- BaCaCdAs2 [Cmc21]: PET-MAD-S 1.6 (machine-learned potential) Voigt–Reuss–Hill shear modulus 28.60 GPa, E_VRH 70.29 GPa, VRH Poisson's ratio 0.229, polycrystalline P-wave velocity 3.976 km s⁻¹, polycrystalline shear wave velocity 2.357 km s⁻¹, Debye temperature from elastic constants 254.8 K
- ZrPt2Ag [I4/mmm]: PET-OMat-S (machine-learned potential) Voigt–Reuss–Hill shear modulus 75.76 GPa, E_VRH 199.2 GPa, c11 235.5 GPa, c12 148.6 GPa, c13 142.2 GPa, c33 279.8 GPa
- BeAg2TiS4 [I-42m]: PET-OMAD-S (machine-learned potential) Voigt–Reuss–Hill shear modulus 18.23 GPa, E_VRH 50.63 GPa, c11 93.04 GPa, c12 67.36 GPa, c13 65.88 GPa, c33 96.82 GPa
- anti-Ruddlesden–Popper Ca4As2O: PBEsol Voigt–Reuss–Hill shear modulus 43.79 GPa, E_VRH 106.2 GPa, c11 136.4 GPa, c12 22.51 GPa, c13 30.02 GPa
- MgAg2GeSSe3 [Cm]: PBEsol Voigt–Reuss–Hill shear modulus 14.78 GPa, E_VRH 40.78 GPa, VRH Poisson's ratio 0.380, polycrystalline P-wave velocity 3.918 km s⁻¹, polycrystalline shear wave velocity 1.727 km s⁻¹
- Sr2NF [R-3m]: r2SCAN Voigt–Reuss–Hill shear modulus 38.11 GPa, E_VRH 94.63 GPa, c11 131.0 GPa, c12 35.92 GPa, c13 34.23 GPa
- CaPtN [P42/mmc]: SevenNet-l3i5 (machine-learned potential) Voigt–Reuss–Hill shear modulus 40.40 GPa, E_VRH 106.0 GPa, c11 277.4 GPa, c12 69.77 GPa, c13 50.83 GPa, c33 85.58 GPa
- ScGeSe3 [R-3]: PET-OMAD-S+D3(BJ) (machine-learned potential) Voigt–Reuss–Hill shear modulus 31.01 GPa, E_VRH 74.43 GPa, c11 119.2 GPa, c12 21.17 GPa, c13 13.72 GPa, c33 59.19 GPa
- WRu3 [Pmm2]: MACE-MPA-0 (machine-learned potential) Voigt–Reuss–Hill shear modulus 147.0 GPa, E_VRH 384.7 GPa, total-energy difference E − E_P63/mmc 59.33 meV per atom, VRH Poisson's ratio 0.308, polycrystalline P-wave velocity 6.172 km s⁻¹, polycrystalline shear wave velocity 3.251 km s⁻¹
- KVCl6 [R-3]: PBEsol Voigt–Reuss–Hill shear modulus 4.85 GPa, E_VRH 12.79 GPa, c11 15.25 GPa, c12 7.53 GPa, c13 9.59 GPa
- Ba2Cu2HfSe5 [C2/m]: PBEsol Voigt–Reuss–Hill shear modulus 27.19 GPa, E_VRH 69.45 GPa, highest Γ-point phonon frequency of the simulation cell 211.9 cm^-1, VRH Poisson's ratio 0.277, polycrystalline P-wave velocity 3.609 km s⁻¹, polycrystalline shear wave velocity 2.004 km s⁻¹
- AlW2C2 [Immm]: SevenNet-l3i5 (machine-learned potential) (remark: doubtful: it relaxed to a cell whose proportions differ from the given one's by over 8%) Voigt–Reuss–Hill shear modulus 71.49 GPa, E_VRH 195.5 GPa, VRH Poisson's ratio 0.368, polycrystalline P-wave velocity 5.371 km s⁻¹, polycrystalline shear wave velocity 2.458 km s⁻¹, Debye temperature from elastic constants 362.7 K
- Ba2Ca4HfO8 [I4/mmm]: revPBE0+SOC Voigt–Reuss–Hill shear modulus 46.44 GPa, E_VRH 118.8 GPa, highest Γ-point phonon frequency of the simulation cell 597.4 cm^-1, VRH Poisson's ratio 0.279, polycrystalline P-wave velocity 5.642 km s⁻¹, polycrystalline shear wave velocity 3.124 km s⁻¹
- CoSn2 [Fm-3m]: PET-OMAD-S (machine-learned potential) Voigt–Reuss–Hill shear modulus 47.51 GPa, E_VRH 123.3 GPa, c11 183.8 GPa, c12 60.81 GPa, c44 39.96 GPa, highest Γ-point phonon frequency of the simulation cell 205.4 cm^-1
- MgZn4Se4Te [Cm]: PET-OMAD-S (machine-learned potential) Voigt–Reuss–Hill shear modulus 22.53 GPa, E_VRH 59.49 GPa, VRH Poisson's ratio 0.320, polycrystalline P-wave velocity 4.127 km s⁻¹, polycrystalline shear wave velocity 2.121 km s⁻¹, Debye temperature from elastic constants 244.6 K
- ordered Mg0.75Hg0.25Te [P-43m]: r2SCAN Voigt–Reuss–Hill shear modulus 13.67 GPa, E_VRH 36.64 GPa, c11 49.20 GPa, c12 32.83 GPa, c44 19.26 GPa
- Cd2TiO4 [C2/m]: PBEsol Voigt–Reuss–Hill shear modulus 38.22 GPa, E_VRH 104.2 GPa, VRH Poisson's ratio 0.363, polycrystalline P-wave velocity 5.145 km s⁻¹, polycrystalline shear wave velocity 2.388 km s⁻¹
- MoVSi2 [P2/m]: PET-OMAD-S (machine-learned potential) Voigt–Reuss–Hill shear modulus 69.72 GPa, E_VRH 186.6 GPa, VRH Poisson's ratio 0.338, polycrystalline P-wave velocity 6.722 km s⁻¹, polycrystalline shear wave velocity 3.323 km s⁻¹, Debye temperature from elastic constants 468.1 K
- WNi2 [P6/mmm]: MACE-MPA-0 (machine-learned potential) Voigt–Reuss–Hill shear modulus 98.17 GPa, E_VRH 262.5 GPa, c11 411.3 GPa, c12 209.3 GPa, c13 151.1 GPa, c33 578.9 GPa
- Be5MgS4Te2 [P3m1]: MACE-MPA-0 (machine-learned potential) Voigt–Reuss–Hill shear modulus 33.47 GPa, E_VRH 86.15 GPa, c11 111.9 GPa, c12 46.34 GPa, c13 37.39 GPa, c33 142.5 GPa
- KCdSb [P4/nmm]: PBEsol Voigt–Reuss–Hill shear modulus 13.14 GPa, E_VRH 33.51 GPa, c11 53.37 GPa, c12 12.49 GPa, c13 14.48 GPa, c33 36.35 GPa
- TiNb3 [Fm-3m]: PET-OMAD-S (machine-learned potential) Voigt–Reuss–Hill shear modulus 17.60 GPa, E_VRH 50.55 GPa, c11 167.2 GPa, c12 115.5 GPa, c44 13.55 GPa, VRH Poisson's ratio 0.436; vs observed: Ti0.25Nb0.75 (alloy, Im-3m): Young's modulus = 104 GPa (298 K, dynamic impact)
- MgSc3Pt2 [P4/mmm]: PET-MAD-S 1.6 (machine-learned potential) Voigt–Reuss–Hill shear modulus 35.40 GPa, E_VRH 92.98 GPa, c11 128.9 GPa, c12 82.98 GPa, c13 66.14 GPa, c33 87.25 GPa
- LaGaOSeS [P21/m]: PBEsol Voigt–Reuss–Hill shear modulus 37.86 GPa, E_VRH 98.10 GPa, highest Γ-point phonon frequency of the simulation cell 661.5 cm^-1, mixing energy relative to LaGaOS2 and LaGaOSe2 in the Pbcm structure 7.715 meV per atom, VRH Poisson's ratio 0.296, polycrystalline P-wave velocity 4.696 km s⁻¹
- ZnHfN2 [I-42d]: PET-OMat-S (machine-learned potential) Voigt–Reuss–Hill shear modulus 46.56 GPa, E_VRH 125.5 GPa, total-energy difference E − E_P3m1 78.34 meV per atom, VRH Poisson's ratio 0.347, polycrystalline P-wave velocity 4.926 km s⁻¹, polycrystalline shear wave velocity 2.382 km s⁻¹
- ordered HgSe0.4Te0.6 [R3m]: PBEsol Voigt–Reuss–Hill shear modulus 13.88 GPa, E_VRH 37.73 GPa, c11 67.93 GPa, c12 35.33 GPa, c13 30.85 GPa, c33 72.55 GPa
- Cs2CdH4 [I4/mmm]: PET-MAD-S 1.6+D3(BJ) (machine-learned potential) Voigt–Reuss–Hill shear modulus 11.44 GPa, E_VRH 28.80 GPa, c11 35.80 GPa, c12 11.02 GPa, c13 11.75 GPa, c33 38.52 GPa
- ordered CaSe0.25Te0.75 [R3m]: PET-OMat-S (machine-learned potential) Voigt–Reuss–Hill shear modulus 3.83 GPa, E_VRH 10.96 GPa, c11 33.79 GPa, c12 23.66 GPa, c13 21.10 GPa, c33 38.18 GPa
- ordered Zn0.4Hg0.6Te [I-4m2]: PBEsol Voigt–Reuss–Hill shear modulus 17.06 GPa, E_VRH 45.42 GPa, c11 71.56 GPa, c12 25.02 GPa, c13 38.07 GPa, c33 58.89 GPa
- ZrNbMo [I4mm]: MACE-MPA-0 (machine-learned potential) Voigt–Reuss–Hill shear modulus 29.13 GPa, E_VRH 82.07 GPa, c11 256.8 GPa, c12 80.02 GPa, c13 102.1 GPa, c33 272.8 GPa
- Ba2CeRuO6 [Fm-3m]: SevenNet-0 (machine-learned potential) Voigt–Reuss–Hill shear modulus 49.73 GPa, E_VRH 131.9 GPa, VRH Poisson's ratio 0.326, polycrystalline P-wave velocity 5.411 km s⁻¹, polycrystalline shear wave velocity 2.748 km s⁻¹, Debye temperature from elastic constants 368.3 K
- SrAg2InGe [Imm2]: PET-OMat-S (machine-learned potential) Voigt–Reuss–Hill shear modulus 22.21 GPa, E_VRH 58.16 GPa, VRH Poisson's ratio 0.309, polycrystalline P-wave velocity 3.445 km s⁻¹, polycrystalline shear wave velocity 1.810 km s⁻¹, Debye temperature from elastic constants 208.8 K